First-principles data

Task: estimate the r2SCAN+rVV10 result for Pmmn Ag3Sn(001) on P-3m1 Sm2O2S(01-11).
Answer: shortest distance across 2.15 Å and interface dipole 0.98 eV

Q: What does r2SCAN+rVV10 give for tetragonal CdGeAs₂(110) covered by body-centered cubic Ta(110)?
A: The shortest distance across is 2.52 Å and the interface dipole is 0.48 eV.

Q: What does r2SCAN+rVV10 give for I4/mcm Ta2B(101) on Pnma K2SO4(001)?
A: The shortest distance across is 2.36 Å and the interface dipole is 3.04 eV.

Task: estimate the r2SCAN+rVV10 result for tetragonal Ga₂AsP(100) [zincblende (110)] covered by rhombohedral Ni₃Se₂(101̄1).
Answer: shortest distance across 2.23 Å and interface dipole -0.21 eV

Q: What does r2SCAN+rVV10 give for NaCl-type KI(100) covered by cubic HoTl(100)?
A: The shortest distance across is 3.29 Å and the interface dipole is 2.03 eV.

Q: What does r2SCAN+rVV10 give for orthorhombic AgCuS(100) covered by cubic NiAl(111)?
A: The shortest distance across is 2.20 Å and the interface dipole is -0.41 eV.

Q: What does r2SCAN+rVV10 give for Pnma TiB(001) on P21/c ZrO2(11-1)?
A: The shortest distance across is 2.04 Å and the interface dipole is -0.24 eV.

Task: estimate the r2SCAN+rVV10 result for P63/mmc AlTi4N3(0001) on C2/c MgGeO3(110).
Answer: shortest distance across 1.90 Å and interface dipole 0.22 eV

Task: estimate the r2SCAN+rVV10 result for SiO₂(100) [P4₁2₁2] covered by cubic AlP(110).
Answer: shortest distance across 1.67 Å

Q: What does r2SCAN+rVV10 give for Imm2 Cu2SnTe3(010) on P4/nmm BaHfN2(001)?
A: The shortest distance across is 2.09 Å and the interface dipole is 2.80 eV.

Q: What does r2SCAN+rVV10 give for cubic BaSe(100) covered by tetragonal V₃B₂(100)?
A: The shortest distance across is 2.46 Å and the interface dipole is 1.32 eV.

Q: What does r2SCAN+rVV10 give for I41/amd Mo2N(001) on P4/nmm SrHBr(001)?
A: The shortest distance across is 2.82 Å and the interface dipole is 0.62 eV.

Task: estimate the r2SCAN+rVV10 result for Fm-3m Cu(100) on P4mm PbTiO3(100).
Answer: shortest distance across 2.04 Å and interface dipole 0.92 eV

Q: What does r2SCAN+rVV10 give for polar orthorhombic ZrO₂(100) covered by cubic Laves phase YRh₂(100)?
A: The shortest distance across is 2.21 Å and the interface dipole is -0.01 eV.

Task: estimate the r2SCAN+rVV10 result for orthorhombic BaCO₃(101) covered by cubic PtAl(100).
Answer: shortest distance across 1.87 Å and interface dipole 2.08 eV

Task: estimate the r2SCAN+rVV10 result for orthorhombic Sc₂Te₃(001) covered by face-centered cubic Pt(110).
Answer: shortest distance across 2.54 Å and interface dipole 0.77 eV

Q: What does r2SCAN+rVV10 give for Pm-3m VRh3(110) on F-43m AlSb(110)?
A: The shortest distance across is 2.33 Å and the interface dipole is -0.36 eV.

Task: estimate the r2SCAN+rVV10 result for HfO₂(011) [Pbca] covered by tetragonal TiAl(101).
Answer: shortest distance across 2.01 Å and interface dipole 1.42 eV

Task: estimate the r2SCAN+rVV10 result for hexagonal WSe₂(0001) covered by trigonal Sc₂C(0001).
Answer: shortest distance across 2.83 Å and interface dipole 0.09 eV

Task: estimate the r2SCAN+rVV10 result for cubic ZnAl₂O₄(110) covered by cubic Pd₃Sn(110).
Answer: shortest distance across 2.18 Å and interface dipole -0.74 eV

Q: What does r2SCAN+rVV10 give for γ-Mg₂GeO₄(110) covered by fcc Co(110)?
A: The shortest distance across is 1.89 Å and the interface dipole is -0.61 eV.

Q: What does r2SCAN+rVV10 give for orthorhombic PdP₂O₆(210) covered by trigonal Sb₂Te(0001)?
A: The shortest distance across is 2.63 Å and the interface dipole is -3.04 eV.

Q: What does r2SCAN+rVV10 give for cubic SrSe(100) covered by face-centered cubic Rh(100)?
A: The shortest distance across is 2.63 Å and the interface dipole is 2.32 eV.

Task: estimate the r2SCAN+rVV10 result for cubic Ar(110) covered by orthorhombic CaTi₂O₄(001).
Answer: shortest distance across 2.87 Å and interface dipole 0.50 eV

Task: estimate the r2SCAN+rVV10 result for γ-Li₃PO₄(100) covered by bct In(110).
Answer: shortest distance across 2.57 Å and interface dipole 0.78 eV

Task: estimate the r2SCAN+rVV10 result for tetragonal GeO₂(100) covered by AlB2-type ThNi₂(101̄0).
Answer: shortest distance across 1.88 Å and interface dipole -1.46 eV

Task: estimate the r2SCAN+rVV10 result for quartz-type AlAsO₄(011̄2) covered by α-Co₂Si(001).
Answer: shortest distance across 1.75 Å and interface dipole -1.52 eV

Task: estimate the r2SCAN+rVV10 result for monoclinic NdPO₄(010) covered by orthorhombic Ru₂Si(001).
Answer: shortest distance across 2.16 Å and interface dipole 0.98 eV

Q: What does r2SCAN+rVV10 give for tetragonal PrSF(001) covered by orthorhombic Cu₂SnTe₃(010)?
A: The shortest distance across is 2.21 Å and the interface dipole is -0.23 eV.

Q: What does r2SCAN+rVV10 give for P-6m2 WN(10-10) on Pnma YAlO3(100)?
A: The shortest distance across is 1.98 Å and the interface dipole is 1.44 eV.

Q: What does r2SCAN+rVV10 give for B3 AlSb(110) covered by delafossite PtCoO₂(011̄2)?
A: The shortest distance across is 1.83 Å and the interface dipole is 0.71 eV.

Q: What does r2SCAN+rVV10 give for P63/mcm Zr5Ge3(0001) on P-3m1 SrMg2Sb2(0001)?
A: The shortest distance across is 2.66 Å and the interface dipole is 0.14 eV.